First-principles data

potassium nitrate (R3m) by DFT-r2SCAN => mean net atomic charge of K from Bader analysis 0.90 e, mean net atomic charge of N from Bader analysis 0.88 e, mean net atomic charge of O from Bader analysis -0.59 e
AuSbTe2 (R-3m) by r²SCAN+rVV10 => mean net atomic charge of Au from Bader analysis -0.24 e, mean net atomic charge of Sb from Bader analysis 0.41 e, mean net atomic charge of Te from Bader analysis -0.09 e
Li2Sc2IrPdSn2 (P-4m2) by DFT-r2SCAN => mean net atomic charge of Li from Bader analysis 0.84 e, mean net atomic charge of Sc from Bader analysis 1.52 e, mean net atomic charge of Ir from Bader analysis -2.17 e, mean net atomic charge of Pd from Bader analysis -1.57 e, mean net atomic charge of Sn from Bader analysis -0.49 e
Nb2FeRu5B2 (P4/mbm) by DFT-r2SCAN => mean net atomic charge of Nb from Bader analysis 1.39 e, mean net atomic charge of Fe from Bader analysis 0.48 e, mean net atomic charge of Ru from Bader analysis -0.54 e, mean net atomic charge of B from Bader analysis -0.29 e
zirconium (P63/mmc) by DFT-r2SCAN => mean net atomic charge of Zr from Bader analysis 0.00 e
Ga27As25N2 (P1) by DFT-r2SCAN => mean net atomic charge of Ga from Bader analysis 0.82 e, mean net atomic charge of As from Bader analysis -0.77 e, mean net atomic charge of N from Bader analysis -1.50 e
Cs2Al2GeSi (P4mm) by DFT-r2SCAN => mean net atomic charge of Cs from Bader analysis 0.65 e, mean net atomic charge of Al from Bader analysis 1.59 e, mean net atomic charge of Ge from Bader analysis -2.17 e, mean net atomic charge of Si from Bader analysis -2.31 e
monocalcium phosphate (P-1) by DFT-r2SCAN => mean net atomic charge of Ca from Bader analysis 1.69 e, mean net atomic charge of H from Bader analysis 0.67 e, mean net atomic charge of P from Bader analysis 3.88 e, mean net atomic charge of O from Bader analysis -1.51 e
Rb2AgScI6 (Fm-3m) by r²SCAN+rVV10 => mean net atomic charge of Rb from Bader analysis 0.88 e, mean net atomic charge of Ag from Bader analysis 0.44 e, mean net atomic charge of Sc from Bader analysis 1.79 e, mean net atomic charge of I from Bader analysis -0.67 e
CaMg5Sn2 (Immm) by DFT-r2SCAN => mean net atomic charge of Ca from Bader analysis 1.39 e, mean net atomic charge of Sn from Bader analysis -3.14 e
Cs3PrAc2Se6 (C2/m) by r²SCAN+rVV10 => mean net atomic charge of Cs from Bader analysis 0.78 e, mean net atomic charge of Pr from Bader analysis 1.91 e, mean net atomic charge of Ac from Bader analysis 2.01 e, mean net atomic charge of Se from Bader analysis -1.38 e
C13H10N4S (C2/c) by r²SCAN+rVV10 => mean net atomic charge of C from Bader analysis 0.08 e, mean net atomic charge of H from Bader analysis 0.09 e, mean net atomic charge of N from Bader analysis -0.45 e, mean net atomic charge of S from Bader analysis -0.12 e
Rb2NaInBr6 (I4/m) by r²SCAN+rVV10 => mean net atomic charge of Rb from Bader analysis 0.87 e, mean net atomic charge of Na from Bader analysis 0.87 e, mean net atomic charge of In from Bader analysis 1.56 e, mean net atomic charge of Br from Bader analysis -0.69 e
ScMgAuZn (F-43m) by DFT-r2SCAN => mean net atomic charge of Sc from Bader analysis 1.54 e, mean net atomic charge of Mg from Bader analysis 1.57 e, mean net atomic charge of Au from Bader analysis -2.20 e, mean net atomic charge of Zn from Bader analysis -0.92 e
Hf4AlSnC2 (P-6m2) by DFT-r2SCAN => mean net atomic charge of Hf from Bader analysis 1.60 e, mean net atomic charge of Al from Bader analysis -0.91 e, mean net atomic charge of Sn from Bader analysis -0.97 e, mean net atomic charge of C from Bader analysis -2.26 e
Mg3Rh2In2 (R-3m) by DFT-r2SCAN => mean net atomic charge of Mg from Bader analysis 1.53 e, mean net atomic charge of Rh from Bader analysis -2.08 e, mean net atomic charge of In from Bader analysis -0.22 e